Relaxed structures from a DFT study of Mn on Ge's site at the 90° Shockley partial in Ge (Fd-3m)

They can include metastable forms and reference structures, such as a clean host or a free molecule. Learned potentials proposed many of the starting structures, and made any amorphous part.

The defect in the dipole's cell (Ge575Mn, charge -2, net moment 5 μB), relaxed in r2SCAN:
576
Lattice="19.6782 -19.7375 0.0104 21.9969 19.7375 -0.0297 0 0 16.0607" pbc="T T T"
Ge 20.508 -16.854 0.014
Ge 22.788 -16.017 0.013
Ge 15.73 -13.569 0.01
Ge 22.696 -13.558 0.009
Ge 18.047 -12.741 0.012
Ge 24.974 -12.691 0.007
Ge 11.025 -10.293 0.014
Ge 18.018 -10.273 0.009
Ge 24.949 -10.248 0.004
Ge 20.339 -9.454 0.007
Ge 20.37 -6.993 0.008
Ge 27.271 -6.989 -0.004
Ge 15.735 -6.152 0.002
Ge 22.692 -6.17 0.005
Ge 29.577 -6.182 0.018
Ge 8.611 -6.147 0.008
Ge 36.323 -3.799 -0.014
Ge 15.837 -3.684 0.003
Ge 22.792 -3.713 0.006
Ge 29.614 -3.736 0.027
Ge 3.827 -2.875 0.02
Ge 18.208 -2.875 0.002
Ge 25.116 -2.891 -0.001
Ge 18.523 -0.424 0.01
Ge 1.128 0.416 0.031
Ge 20.856 0.418 -0.009
Ge 35.517 2.826 0.001
Ge 7.674 2.918 -0.005
Ge 21.149 2.871 0.002
Ge 14.356 3.02 0.017
Mn 30.561 3.556 0.004
Ge 23.495 3.695 0
Ge 37.82 3.7 -0.007
Ge 16.658 3.765 0.003
Ge 30.658 6.05 -0.003
Ge 16.722 6.201 0.007
Ge 23.617 6.159 -0.002
Ge 19.029 7.005 -0.001
Ge 25.963 6.964 -0.001
Ge 32.968 6.951 -0.016
Ge 25.988 9.435 -0.004
Ge 12.16 9.46 -0.013
Ge 19.05 9.453 0.001
Ge 14.459 10.259 0.024
Ge 21.354 10.28 -0.007
Ge 28.321 10.259 0.007
Ge 21.316 12.738 -0.009
Ge 28.287 12.735 -0.006
Ge 16.722 13.506 -0.013
Ge 23.621 13.563 -0.012
Ge 23.522 16.024 -0.014
Ge 18.894 16.836 -0.015
Ge 3.493 -0.412 0.081
Ge 7.949 0.449 0.071
Ge 14.431 12.691 0.058
Ge 31.923 -2.962 0.153
Ge 13.923 0.641 0.275
Ge 32.476 -0.613 0.665
Ge 11.603 0.649 1.305
Ge 34.785 -0.623 1.719
Ge 11.042 3.002 1.841
Ge 12.196 -6.084 1.942
Ge 12.233 -3.579 1.875
Ge 24.329 0.405 1.942
Ge 8.717 7.071 1.937
Ge 17.05 -16.851 2.019
Ge 19.342 -16.015 2.022
Ge 19.234 -13.557 2.016
Ge 26.126 -13.525 1.999
Ge 14.49 -12.804 2.013
Ge 21.536 -12.731 2.014
Ge 14.5 -10.304 2.006
Ge 21.503 -10.273 2.011
Ge 28.378 -10.245 1.983
Ge 16.837 -9.466 2.019
Ge 30.691 -9.489 2.002
Ge 9.835 -9.443 2.019
Ge 23.806 -9.437 2.013
Ge 30.684 -7.071 2.009
Ge 16.874 -6.985 2.021
Ge 23.836 -6.985 2.011
Ge 9.843 -6.933 2.012
Ge 19.218 -6.171 2.018
Ge 26.146 -6.164 2.005
Ge 5.031 -3.688 2.033
Ge 19.325 -3.703 2.023
Ge 26.24 -3.71 2.004
Ge 35.217 -3.011 2.009
Ge 21.672 -2.876 2.012
Ge 28.551 -2.892 2.041
Ge 7.354 -2.828 2.043
Ge 14.677 -2.816 1.988
Ge 21.963 -0.421 1.995
Ge 28.824 -0.429 1.953
Ge 17.491 0.424 2.04
Ge 39.368 0.42 1.986
Ge 4.266 2.888 2.014
Ge 17.715 2.881 2.016
Ge 24.635 2.861 2.011
Ge 34.161 3.503 2.021
Ge 27.021 3.618 1.959
Ge 20.036 3.704 2.012
Ge 6.51 3.77 1.98
Ge 13.271 3.899 1.998
Ge 34.148 6.035 1.973
Ge 27.147 6.108 1.989
Ge 20.149 6.161 2.007
Ge 13.3 6.304 2.011
Ge 29.513 6.931 1.998
Ge 15.61 7.036 2.014
Ge 22.471 6.99 2.003
Ge 29.499 9.426 2.024
Ge 15.612 9.463 2.026
Ge 22.503 9.453 2.004
Ge 17.906 10.279 2.009
Ge 24.826 10.276 2
Ge 17.866 12.722 2.008
Ge 24.796 12.743 2
Ge 20.153 13.556 2
Ge 27.116 13.581 2.002
Ge 20.05 16.007 1.992
Ge 22.329 16.847 1.992
Ge 22.015 19.31 2.002
Ge 32.97 -6.271 2.102
Ge 15.177 -0.385 2.086
Ge 4.669 0.436 2.087
Ge 31.707 2.777 2.063
Ge 32.95 -3.847 2.163
Ge 7.083 -0.356 2.196
Ge 31.123 0.386 2.437
Ge 11.74 -0.357 3.609
Ge 35.759 0.359 3.824
Ge 11.129 -2.765 3.909
Ge 38.171 -0.435 3.935
Ge 27.673 0.387 3.935
Ge 9.887 3.856 3.861
Ge 9.874 6.28 3.921
Ge 20.516 -16.849 4.03
Ge 22.794 -16.008 4.031
Ge 15.725 -13.585 4.014
Ge 22.691 -13.558 4.022
Ge 18.045 -12.751 4.022
Ge 24.978 -12.726 4.017
Ge 11.002 -10.316 4.021
Ge 18.022 -10.284 4.02
Ge 24.94 -10.283 4.015
Ge 20.343 -9.459 4.019
Ge 27.232 -9.463 3.999
Ge 13.33 -9.436 4.005
Ge 20.378 -6.997 4.019
Ge 27.235 -7.037 4.01
Ge 13.349 -6.93 3.984
Ge 29.544 -6.302 4.014
Ge 22.697 -6.164 4.017
Ge 8.682 -6.057 4.029
Ge 15.71 -6.133 4.026
Ge 29.566 -3.898 4.024
Ge 36.331 -3.769 4.041
Ge 15.786 -3.651 4.035
Ge 22.804 -3.707 4.014
Ge 8.669 -3.536 4.024
Ge 3.798 -2.886 4.03
Ge 18.18 -2.865 4.031
Ge 25.126 -2.88 4.008
Ge 3.475 -0.421 4.036
Ge 25.358 -0.424 3.984
Ge 1.149 0.426 4.01
Ge 20.868 0.414 4.037
Ge 28.171 2.822 4.011
Ge 35.514 2.834 3.975
Ge 14.292 2.909 3.982
Ge 21.15 2.871 4.022
Ge 7.623 3.017 4.013
Ge 16.603 3.712 4.019
Ge 23.493 3.696 4.01
Ge 37.829 3.683 3.998
Ge 16.699 6.165 4.021
Ge 23.627 6.164 4.006
Ge 32.992 6.909 3.997
Ge 19.01 6.982 4.013
Ge 25.98 6.969 3.988
Ge 12.161 7.075 4.015
Ge 19.039 9.434 4.012
Ge 12.153 9.494 4.022
Ge 26.006 9.453 4.003
Ge 14.467 10.248 4.041
Ge 21.342 10.269 4.011
Ge 28.34 10.306 4.014
Ge 21.306 12.727 4.008
Ge 28.333 12.799 4.01
Ge 16.718 13.526 4.024
Ge 23.609 13.552 4.005
Ge 23.502 16.01 3.999
Ge 18.898 16.85 3.998
Ge 18.497 -0.411 4.089
Ge 14.034 0.446 4.064
Ge 30.645 3.543 4.125
Ge 30.637 6.06 4.055
Ge 14.448 12.67 4.075
Ge 31.798 -3.009 4.194
Ge 8.05 0.628 4.299
Ge 31.232 -0.661 4.724
Ge 10.359 0.641 5.343
Ge 28.914 -0.644 5.754
Ge 34.888 -0.448 5.949
Ge 39.351 0.41 5.941
Ge 10.92 2.983 5.87
Ge 17.033 -16.861 6.036
Ge 19.332 -16.028 6.04
Ge 19.224 -13.567 6.033
Ge 26.125 -13.508 6.039
Ge 14.548 -12.75 6.024
Ge 21.528 -12.742 6.032
Ge 14.523 -10.269 6.011
Ge 21.493 -10.284 6.03
Ge 28.386 -10.256 6.001
Ge 9.836 -9.453 6.032
Ge 23.796 -9.457 6.023
Ge 30.686 -9.457 6.038
Ge 16.857 -9.45 6.025
Ge 16.89 -6.98 6.022
Ge 23.817 -7.009 6.026
Ge 30.68 -7.037 6.046
Ge 9.841 -6.945 6.032
Ge 19.231 -6.167 6.025
Ge 26.122 -6.203 6.019
Ge 12.189 -6.095 6.008
Ge 26.181 -3.767 6.022
Ge 5.012 -3.706 6.03
Ge 19.343 -3.705 6.024
Ge 12.218 -3.591 5.984
Ge 28.483 -3.021 6.009
Ge 21.69 -2.873 6.023
Ge 35.168 -2.917 6.028
Ge 7.315 -2.823 6.019
Ge 21.988 -0.42 6.035
Ge 24.323 0.424 6.013
Ge 4.276 2.902 6.025
Ge 17.698 2.873 6.032
Ge 24.638 2.878 6.019
Ge 13.228 3.745 5.997
Ge 20.027 3.696 6.025
Ge 27.018 3.679 6.006
Ge 34.316 3.654 6.018
Ge 6.524 3.795 6.041
Ge 34.223 6.133 6.005
Ge 13.267 6.191 6.006
Ge 20.145 6.158 6.021
Ge 27.115 6.151 6.016
Ge 8.733 7.05 5.957
Ge 15.574 6.991 6.028
Ge 22.472 6.981 6.014
Ge 29.474 6.951 6.037
Ge 15.594 9.431 6.045
Ge 22.5 9.445 6.016
Ge 29.494 9.444 6.024
Ge 17.896 10.249 6.019
Ge 24.824 10.261 6.011
Ge 17.868 12.691 6.016
Ge 24.79 12.73 6.009
Ge 20.147 13.557 6.013
Ge 27.105 13.567 6.013
Ge 20.055 16.015 6.009
Ge 22.337 16.852 6.008
Ge 22.038 19.32 5.981
Ge 32.981 -6.268 6.093
Ge 32.954 -3.849 6.148
Ge 14.63 -2.816 6.068
Ge 6.804 -0.384 6.128
Ge 4.502 0.434 6.066
Ge 17.317 0.428 6.098
Ge 31.984 2.799 6.138
Ge 14.891 -0.348 6.204
Ge 32.607 0.385 6.436
Ge 10.227 -0.39 7.62
Ge 10.849 -2.804 7.915
Ge 27.95 0.345 7.857
Ge 36.037 0.382 7.924
Ge 9.889 3.844 7.912
Ge 20.52 -16.852 8.043
Ge 22.797 -16.015 8.043
Ge 15.734 -13.566 8.04
Ge 22.698 -13.557 8.039
Ge 18.052 -12.738 8.042
Ge 24.976 -12.69 8.037
Ge 11.004 -10.306 8.045
Ge 18.021 -10.27 8.039
Ge 24.95 -10.248 8.034
Ge 13.341 -9.461 8.023
Ge 20.343 -9.449 8.038
Ge 27.251 -9.429 8.009
Ge 13.375 -6.971 8
Ge 20.375 -6.986 8.039
Ge 27.271 -6.989 8.026
Ge 15.729 -6.161 8.032
Ge 22.7 -6.161 8.035
Ge 29.578 -6.187 8.049
Ge 8.611 -6.147 8.038
Ge 36.319 -3.793 8.011
Ge 8.525 -3.67 8.027
Ge 15.833 -3.691 8.033
Ge 22.807 -3.699 8.036
Ge 3.826 -2.869 8.049
Ge 18.206 -2.879 8.033
Ge 25.139 -2.873 8.028
Ge 18.522 -0.426 8.04
Ge 25.522 -0.427 7.962
Ge 38.341 -0.433 7.985
Ge 20.857 0.418 8.021
Ge 28.208 2.815 7.985
Ge 35.524 2.823 8.032
Ge 7.674 2.919 8.025
Ge 21.153 2.871 8.032
Ge 14.35 3.02 8.047
Ge 23.504 3.699 8.03
Ge 37.83 3.704 8.024
Ge 16.65 3.766 8.033
Ge 30.645 6.083 8.042
Ge 16.72 6.202 8.036
Ge 23.614 6.162 8.029
Ge 9.866 6.265 7.966
Ge 32.998 6.923 8.018
Ge 12.164 7.04 8.009
Ge 19.027 7.006 8.028
Ge 25.96 6.967 8.03
Ge 25.984 9.438 8.027
Ge 12.16 9.46 8.017
Ge 19.048 9.454 8.03
Ge 21.351 10.282 8.022
Ge 28.319 10.255 8.037
Ge 21.314 12.739 8.02
Ge 28.287 12.735 8.024
Ge 16.72 13.509 8.015
Ge 23.62 13.564 8.018
Ge 23.522 16.025 8.015
Ge 18.893 16.836 8.015
Ge 29.611 -3.741 8.058
Ge 3.494 -0.408 8.111
Ge 1.131 0.418 8.06
Ge 7.949 0.451 8.101
Ge 30.628 3.577 8.068
Ge 14.46 10.255 8.055
Ge 14.434 12.686 8.091
Ge 31.922 -2.978 8.187
Ge 13.92 0.642 8.305
Ge 32.484 -0.634 8.72
Ge 11.601 0.649 9.336
Ge 34.797 -0.627 9.76
Ge 12.231 -3.58 9.904
Ge 11.04 3.002 9.872
Ge 17.067 -16.851 10.042
Ge 19.355 -16.012 10.047
Ge 19.237 -13.555 10.047
Ge 26.126 -13.525 10.029
Ge 14.502 -12.8 10.048
Ge 21.539 -12.729 10.044
Ge 14.499 -10.302 10.041
Ge 21.505 -10.272 10.041
Ge 28.379 -10.246 10.014
Ge 16.838 -9.465 10.049
Ge 30.692 -9.49 10.034
Ge 23.808 -9.436 10.043
Ge 30.684 -7.072 10.042
Ge 23.837 -6.984 10.042
Ge 9.841 -6.933 10.041
Ge 19.219 -6.169 10.048
Ge 26.146 -6.164 10.035
Ge 12.195 -6.087 9.973
Ge 26.239 -3.71 10.039
Ge 35.219 -3.018 10.041
Ge 21.677 -2.873 10.042
Ge 14.675 -2.818 10.017
Ge 21.97 -0.418 10.023
Ge 28.808 -0.442 9.999
Ge 24.344 0.408 9.975
Ge 39.374 0.419 10.014
Ge 4.269 2.889 10.046
Ge 17.71 2.881 10.041
Ge 24.662 2.863 10.028
Ge 34.173 3.522 10.033
Ge 27.065 3.638 10.034
Ge 20.029 3.705 10.035
Ge 6.512 3.771 10.011
Ge 13.268 3.899 10.029
Ge 34.156 6.046 10.028
Ge 27.133 6.122 10.03
Ge 20.147 6.162 10.036
Ge 13.299 6.305 10.042
Ge 15.609 7.035 10.046
Ge 22.469 6.993 10.034
Ge 8.717 7.07 9.968
Ge 29.504 9.419 10.045
Ge 22.5 9.456 10.032
Ge 17.906 10.279 10.038
Ge 24.824 10.276 10.032
Ge 17.866 12.722 10.035
Ge 24.795 12.745 10.029
Ge 20.153 13.555 10.03
Ge 27.113 13.588 10.027
Ge 20.052 16.006 10.021
Ge 22.331 16.847 10.021
Ge 22.02 19.31 10.029
Ge 9.837 -9.444 10.056
Ge 16.874 -6.985 10.052
Ge 32.971 -6.276 10.134
Ge 5.029 -3.683 10.06
Ge 19.328 -3.702 10.052
Ge 28.551 -2.905 10.076
Ge 7.354 -2.826 10.072
Ge 15.175 -0.386 10.114
Ge 4.67 0.437 10.118
Ge 17.488 0.423 10.068
Ge 31.698 2.778 10.15
Ge 29.499 6.911 10.079
Ge 15.612 9.461 10.058
Ge 32.951 -3.853 10.197
Ge 7.084 -0.355 10.226
Ge 31.102 0.362 10.455
Ge 11.74 -0.357 11.638
Ge 11.128 -2.765 11.939
Ge 35.774 0.351 11.862
Ge 9.887 3.856 11.894
Ge 24.978 -12.726 12.047
Ge 24.94 -10.283 12.046
Ge 20.344 -9.458 12.049
Ge 27.232 -9.463 12.029
Ge 13.331 -9.434 12.04
Ge 20.379 -6.996 12.049
Ge 27.235 -7.036 12.041
Ge 13.349 -6.928 12.016
Ge 29.544 -6.301 12.046
Ge 22.698 -6.163 12.048
Ge 22.805 -3.706 12.045
Ge 25.127 -2.879 12.042
Ge 25.358 -0.421 12.023
Ge 38.181 -0.438 11.962
Ge 1.15 0.425 12.04
Ge 27.673 0.394 11.981
Ge 35.527 2.827 11.997
Ge 14.291 2.909 12.012
Ge 21.148 2.871 12.036
Ge 7.623 3.017 12.046
Ge 16.604 3.711 12.048
Ge 23.49 3.696 12.023
Ge 37.836 3.686 12.003
Ge 23.626 6.164 12.035
Ge 9.873 6.279 11.952
Ge 32.994 6.913 12.05
Ge 19.01 6.982 12.043
Ge 25.977 6.971 12.042
Ge 12.161 7.075 12.046
Ge 19.038 9.434 12.041
Ge 26.005 9.454 12.032
Ge 21.343 10.268 12.042
Ge 28.338 10.31 12.036
Ge 21.306 12.726 12.038
Ge 28.332 12.801 12.026
Ge 23.609 13.552 12.035
Ge 23.502 16.01 12.029
Ge 18.903 16.847 12.027
Ge 20.517 -16.849 12.06
Ge 22.794 -16.008 12.062
Ge 15.729 -13.583 12.051
Ge 22.692 -13.558 12.053
Ge 18.048 -12.749 12.052
Ge 11.003 -10.313 12.06
Ge 18.023 -10.282 12.051
Ge 8.682 -6.056 12.06
Ge 15.711 -6.132 12.057
Ge 29.569 -3.897 12.062
Ge 36.338 -3.779 12.07
Ge 15.787 -3.65 12.064
Ge 8.668 -3.535 12.052
Ge 3.799 -2.886 12.06
Ge 18.18 -2.864 12.06
Ge 3.475 -0.421 12.066
Ge 18.498 -0.411 12.116
Ge 14.033 0.446 12.093
Ge 20.869 0.415 12.064
Ge 28.178 2.828 12.092
Ge 30.638 6.069 12.13
Ge 16.699 6.165 12.051
Ge 12.153 9.493 12.053
Ge 14.467 10.247 12.073
Ge 14.448 12.669 12.108
Ge 16.721 13.519 12.052
Ge 31.795 -2.993 12.216
Ge 30.654 3.558 12.219
Ge 8.05 0.628 12.331
Ge 31.24 -0.639 12.764
Ge 10.36 0.64 13.373
Ge 28.911 -0.628 13.808
Ge 10.922 2.982 13.902
Ge 14.526 -10.267 14.045
Ge 28.386 -10.256 14.032
Ge 26.122 -6.2 14.049
Ge 12.19 -6.091 14.039
Ge 12.22 -3.588 14.014
Ge 28.484 -3.01 14.04
Ge 7.316 -2.824 14.049
Ge 34.911 -0.479 13.979
Ge 39.351 0.41 13.972
Ge 24.607 2.878 14.033
Ge 34.337 3.642 14.015
Ge 13.231 3.743 14.029
Ge 20.033 3.696 14.049
Ge 13.268 6.189 14.037
Ge 20.146 6.158 14.05
Ge 8.733 7.049 13.987
Ge 22.472 6.979 14.047
Ge 22.503 9.443 14.046
Ge 29.487 9.461 14.042
Ge 24.826 10.261 14.044
Ge 17.869 12.689 14.048
Ge 24.79 12.729 14.039
Ge 20.149 13.555 14.044
Ge 27.108 13.562 14.04
Ge 20.057 16.014 14.04
Ge 22.338 16.852 14.038
Ge 22.038 19.32 14.011
Ge 17.021 -16.862 14.061
Ge 19.322 -16.029 14.065
Ge 19.223 -13.568 14.064
Ge 26.124 -13.509 14.07
Ge 14.542 -12.747 14.057
Ge 21.527 -12.742 14.062
Ge 21.492 -10.285 14.061
Ge 23.796 -9.456 14.053
Ge 30.685 -9.457 14.069
Ge 9.835 -9.447 14.07
Ge 16.858 -9.448 14.055
Ge 16.89 -6.978 14.053
Ge 23.817 -7.009 14.056
Ge 30.68 -7.036 14.078
Ge 9.843 -6.943 14.062
Ge 32.978 -6.258 14.12
Ge 19.231 -6.167 14.055
Ge 26.182 -3.765 14.056
Ge 5.013 -3.71 14.057
Ge 19.341 -3.705 14.054
Ge 21.686 -2.874 14.053
Ge 35.181 -2.936 14.057
Ge 14.632 -2.814 14.098
Ge 21.983 -0.422 14.063
Ge 4.5 0.433 14.098
Ge 17.319 0.429 14.127
Ge 24.314 0.421 14.051
Ge 4.272 2.901 14.058
Ge 17.702 2.873 14.059
Ge 26.968 3.662 14.072
Ge 6.521 3.794 14.074
Ge 27.128 6.139 14.055
Ge 34.224 6.127 14.055
Ge 15.575 6.991 14.06
Ge 29.481 6.986 14.11
Ge 15.595 9.431 14.077
Ge 17.898 10.247 14.051
Ge 32.953 -3.837 14.175
Ge 6.803 -0.385 14.159
Ge 14.893 -0.346 14.233
Ge 32.046 2.812 14.225
Ge 32.663 0.406 14.432
Ge 10.228 -0.391 15.652
Ge 10.85 -2.804 15.946
Ge 27.885 0.358 15.897
Ge 9.89 3.843 15.942
Ge 27.25 -9.429 16.04
Ge 13.385 -6.958 16.03
Ge 25.498 -0.46 15.998
Ge 38.341 -0.434 16.016
Ge 36.041 0.385 15.951
Ge 28.181 2.792 16.007
Ge 9.866 6.265 15.996
Ge 12.165 7.039 16.04
Ge 13.349 -9.441 16.053
Ge 8.527 -3.671 16.058
